First-principles data

diamond-cubic germanium (space group Fd-3m), Sn(Ge)–S(Ge), net spin 1 μB at charge +1 and 0 μB at charge 0 by HSE06 (remark: it has rearranged away from the named sites; one vibration describes it poorly; such values missed their lab check) => energy of the effective phonon mode at charge +1, 1D configuration coordinate for the +1/0 transition 16 meV, Huang–Rhys factor in charge state 0, starting from the geometry of charge state +1 9.6, energy of the effective phonon mode at charge 0, 1D configuration coordinate for the +1/0 transition 15 meV
zircon-type ZrSiO4, Y(Zr) defect, net spin 1 μB at charge 0 and 0 μB at charge -1 by HISS (remark: such values missed their lab check) => energy of the effective phonon mode at charge 0, 1D configuration coordinate for the 0/-1 transition 35 meV, Franck–Condon shift dFC in charge state -1, from the geometry of charge state 0 1.79 eV, Huang–Rhys factor in charge state -1, starting from the geometry of charge state 0 41, energy of the effective phonon mode at charge -1, 1D configuration coordinate for the 0/-1 transition 40 meV, photoluminescence linewidth at 0 K for recombination of a conduction-band electron with the defect in charge state 0 0.68 eV
wurtzite zinc monoxide, Se(O) defect, net spin 1 μB at charge +1 and 0 μB at charge 0 by HSE06 (remark: such values missed their lab check) => energy of the effective phonon mode at charge +1, 1D configuration coordinate for the +1/0 transition 22 meV, Franck–Condon shift dFC in charge state 0, from the geometry of charge state +1 0.61 eV, Huang–Rhys factor in charge state 0, starting from the geometry of charge state +1 18, energy of the effective phonon mode at charge 0, 1D configuration coordinate for the +1/0 transition 27 meV, photoluminescence linewidth at 0 K for recombination of a conduction-band electron with the defect in charge state +1 0.38 eV
zinc blende cadmium(II) telluride, Ag(Cd) defect, net spin 1 μB at charge 0 and 0 μB at charge -1 by DD-r2SCAN (remark: such values missed their lab check) => energy of the effective phonon mode at charge 0, 1D configuration coordinate for the 0/-1 transition 7 meV, Franck–Condon shift dFC in charge state -1, from the geometry of charge state 0 0.09 eV, Huang–Rhys factor in charge state -1, starting from the geometry of charge state 0 7.7, energy of the effective phonon mode at charge -1, 1D configuration coordinate for the 0/-1 transition 8 meV, photoluminescence linewidth at 0 K for recombination of a conduction-band electron with the defect in charge state 0 0.09 eV
HfZrO4 (space group Pc), Fe on Hf's site, net spin 4 μB at charge +2 and 5 μB at charge +1, in a metastable form at charge +1 by r2SCAN (remark: the same atoms are lower as another defect; a lower electronic state was found; such values missed their lab check) => energy of the effective phonon mode at charge +2, 1D configuration coordinate for the +2/+1 transition 31 meV, Franck–Condon shift dFC in charge state +1, from the geometry of charge state +2 1.17 eV, Huang–Rhys factor in charge state +1, starting from the geometry of charge state +2 35, energy of the effective phonon mode at charge +1, 1D configuration coordinate for the +2/+1 transition 28 meV, photoluminescence linewidth at 0 K for recombination of a conduction-band electron with the defect in charge state +2 0.52 eV
ZnTe (space group F-43m), vacancy of Zn, net spin 0 μB at charge 0 and 1 μB at charge -1 by r2SCAN (remark: the spin is unsure; one vibration describes it poorly; one charge would lose its carrier to a band; such values missed their lab check) => energy of the effective phonon mode at charge 0, 1D configuration coordinate for the 0/-1 transition 13 meV, Huang–Rhys factor in charge state -1, starting from the geometry of charge state 0 91, energy of the effective phonon mode at charge -1, 1D configuration coordinate for the 0/-1 transition 17 meV, photoluminescence linewidth at 0 K for recombination of a conduction-band electron with the defect in charge state 0 0.24 eV
monoclinic hafnium dioxide, Lu(Hf)–Lu(Hf), net spin 0 μB at charge 0 and 1 μB at charge -1, in a metastable form at charge -1 by HSE06 (remark: one charge is never the lowest (negative U); one vibration describes it poorly; such values missed their lab check) => energy of the effective phonon mode at charge 0, 1D configuration coordinate for the 0/-1 transition 57 meV, Huang–Rhys factor in charge state -1, starting from the geometry of charge state 0 110, energy of the effective phonon mode at charge -1, 1D configuration coordinate for the 0/-1 transition 38 meV
monoclinic ZrO2 (space group P21/c), Ga on Zr's site, net spin 2 μB at charge +1 and 1 μB at charge 0, in a metastable form at charge +1 by r2SCAN (remark: the same atoms are lower as another defect; one charge would lose its carrier to a band; such values missed their lab check) => energy of the effective phonon mode at charge +1, 1D configuration coordinate for the +1/0 transition 28 meV, Franck–Condon shift dFC in charge state 0, from the geometry of charge state +1 0.74 eV, Huang–Rhys factor in charge state 0, starting from the geometry of charge state +1 16, energy of the effective phonon mode at charge 0, 1D configuration coordinate for the +1/0 transition 37 meV, photoluminescence linewidth at 0 K for recombination of a conduction-band electron with the defect in charge state +1 0.44 eV
A-type lanthanum(III) oxide, Co(La) defect, net spin 5 μB at charge +3 and 6 μB at charge +2 by r2SCAN (remark: the same atoms are lower as another defect; may be a broken-symmetry spin state; the spin is unsure; one charge would lose its carrier to a band; such values missed their lab check) => energy of the effective phonon mode at charge +3, 1D configuration coordinate for the +3/+2 transition 13 meV, Franck–Condon shift dFC in charge state +2, from the geometry of charge state +3 0.76 eV, Huang–Rhys factor in charge state +2, starting from the geometry of charge state +3 32, energy of the effective phonon mode at charge +2, 1D configuration coordinate for the +3/+2 transition 17 meV, photoluminescence linewidth at 0 K for recombination of a conduction-band electron with the defect in charge state +3 0.35 eV
zinc blende gallium monoarsenide, Va(As)–N(As), net spin 1 μB at charge 0 and 0 μB at charge -1, in a metastable form at charge 0 by DD-r2SCAN (remark: one charge is never the lowest (negative U); one vibration describes it poorly; such values missed their lab check) => energy of the effective phonon mode at charge 0, 1D configuration coordinate for the 0/-1 transition 10 meV, Huang–Rhys factor in charge state -1, starting from the geometry of charge state 0 44, energy of the effective phonon mode at charge -1, 1D configuration coordinate for the 0/-1 transition 12 meV